Crystal; Symmetry; Case; Theory; Remark; Substitutional energy [eV]
rutile VO2; -; yttrium incorporated on the vanadium sublattice, 1 out of 8; HSE06; doubtful: it includes the strain energy of another functional's geometry; -1.38
monoclinic Nb3B4; C2/m; carbon incorporated on the boron sublattice (3-fold site), 1 out of 20; HSE06; -; 2.48
trigonal YNi3AuB; P-31m; gallium incorporated on the boron sublattice, 1 out of 6; SCAN+rVV10; doubtful: it includes the strain energy of another functional's geometry; 1.58
YHfCo4; F-43m; Lu substituting for Y, 1 in 4; MACE-MPA-0 (machine-learned potential); -; -0.51